First-principles data

compound	case	functional	remark	maximum guest harmonic frequency in the frozen-host approximation [cm^-1]	2nd highest harmonic frequency from the guest-only partial Hessian [cm^-1]
amorphous ZrSiO4	one Kr atom, at one cell's bottleneck, in a ring of 1 Zr, 6 Si and 7 O atoms, centred 1.67 Å from the nearest atom of the undisturbed glass, closest contact Kr to O 2.67 Å, at the transition state	r2SCAN+rVV10	a learned potential made the glass	230	170